Simulation summary

θ-Al₂O₃, vacancy-nitrogen pair (V_{Al}–N_{O}), charge -3, spin 1/2, on the Al site with 4 O at a mean 1.77 Å and the O site with 3 Al at a mean 1.83 Å, about Cs symmetry, nucleus: O with 4 Al at 1.80 to 2.03 Å, 2.46 Å from the atom with the most spin, mean of 2 alike | r2SCAN on HSE06 geometries | ¹⁷O nuclear quadrupole coupling e²Qq/h: 1.11 MHz | ∫(ρ↑ − ρ↓) dV over the atom's Voronoi cell: 0.030 electrons
baddeleyite-type HfO₂, yttrium-nitrogen pair (Y_{Hf}–N_{O}), charge -1, spin 1/2, on the O site with 4 Hf at a mean 2.20 Å, about C1 symmetry, nucleus: O with 2 Hf at 2.00 to 2.08 Å and 1 Y at 2.16 Å, 2.67 Å from the atom with the most spin | r2SCAN on HSE06 geometries (remark: this charge is never the stable one) | ¹⁷O nuclear quadrupole coupling e²Qq/h: -1.01 MHz | ∫(ρ↑ − ρ↓) dV over the atom's Voronoi cell: 0.027 electrons
monoclinic ZrO₂ (space group P2₁/c), silicon-silicon pair (Si_{Zr}–Si_{Zr}), charge +1, spin 1/2, about C1 symmetry, nucleus: O with 4 Zr at 2.15 to 2.37 Å, 2.5 Å from the atom with the most spin | r2SCAN on HSE06 geometries | ¹⁷O nuclear quadrupole coupling e²Qq/h: -0.89 MHz | ∫(ρ↑ − ρ↓) dV over the atom's Voronoi cell: 0.047 electrons